r2SCAN-D4//ωB97X-D3(BJ) gives the gas-phase ion-pair formation e⁻ + InMe(NMe2)2 → InMe(NMe2)⁻ + NMe2⁺ (rearranged) + e⁻ (remark: not checked against measurements) a reaction threshold energy from thermochemistry at 0 K of 6.60 eV.
PBE0-D3(BJ)//ωB97X-D3(BJ) gives the gas-phase dissociative ionization e⁻ + InCl2(SMe) → InCl2 + SMe⁺ (rearranged) + 2 e⁻ (remark: not checked against measurements) a reaction threshold energy from thermochemistry at 0 K of 10.71 eV.
PBE0-D3(BJ)//ωB97X-D3(BJ) gives the gas-phase ion-pair formation e⁻ + MeSH → SMe⁺ (rearranged) + H⁻ + e⁻ (parent molecule: methanethiol) (remark: not checked against measurements) a reaction threshold energy from thermochemistry at 0 K of 10.96 eV.
B2GP-PLYP-D3(BJ)//ωB97X-D3(BJ) predicts that the gas-phase ion-pair formation e⁻ + AsMe2(OtBu) → AsMe2⁻ + OtBu⁺ (rearranged) + e⁻ (remark: not checked against measurements) has a reaction threshold energy from thermochemistry at 0 K of 8.39 eV.
CCSD(T)//ωB97X-D3(BJ) predicts that the reaction Fe(CO)3(PH3)(g) + e⁻ → Fe(CO)2(PH3)(g) + CO⁺(g) + 2e⁻ (remark: not checked against measurements; some of this molecule's thresholds have a large triples correction; a ground state's spin is unsure; spin-contaminated) has a reaction threshold energy from thermochemistry at 0 K of 15.65 eV.
PBE0-D3(BJ)//ωB97X-D3(BJ) predicts that the gas-phase dissociative ionization e⁻ + CoCp(CO)(py) → CoCp(py) + CO⁺ + 2 e⁻ (py: pyridine) (remark: not checked against measurements; the double hybrid and the other functionals disagree; a ground state's spin is unsure) has a reaction threshold energy from thermochemistry at 0 K of 15.20 eV.
CCSD(T)//ωB97X-D3(BJ) predicts that the gas-phase dissociative ionization e⁻ + Fe(C4H6)(CO) → Fe(CO) + 1,3-C4H6⁺ + 2 e⁻ (ligand: butadiene) (remark: not checked against measurements; some of this molecule's thresholds have a large triples correction; a ground state's spin is unsure) has a reaction threshold energy from thermochemistry at 0 K of 11.65 eV.
PBE0-D3(BJ)//ωB97X-D3(BJ) gives the gas-phase ion-pair formation e⁻ + Cr(CO)4(CNMe) → Cr(CO)4⁺ + CNMe⁻ (as loosely held pieces) + e⁻ (CNMe: methyl isocyanide) (remark: not checked against measurements; a ground state's spin is unsure) a reaction threshold energy from thermochemistry at 0 K of 9.17 eV.
CCSD(T)//ωB97X-D3(BJ) predicts that the gas-phase dissociative ionization e⁻ + ScCl2(OSiMe3) → ScCl2 + OSiMe3⁺ (rearranged) + 2 e⁻ (remark: not checked against measurements) has a reaction threshold energy from thermochemistry at 0 K of 12.31 eV.
B2GP-PLYP-D3(BJ)//ωB97X-D3(BJ) predicts that the gas-phase dissociative ionization e⁻ + La(allyl)3 → La(allyl)2 + allyl⁺ + 2 e⁻ (remark: not checked against measurements) has a reaction threshold energy from thermochemistry at 0 K of 11.09 eV.
ωB97M-V//ωB97X-D3(BJ) gives the gas-phase dissociative electron attachment e⁻ + Mn(iPr-amd)2 → Mn(iPr-amd) + iPr-amd⁻ (iPr-amd: N,N'-diisopropylacetamidinato) (remark: not checked against measurements) a reaction threshold energy from thermochemistry at 0 K of 2.31 eV.
CCSD(T)//ωB97X-D3(BJ) predicts that the gas-phase dissociative ionization e⁻ + Se(NH2)(NHtBu) → Se(NHtBu) + NH2⁺ + 2 e⁻ (remark: not checked against measurements) has a reaction threshold energy from thermochemistry at 0 K of 13.37 eV.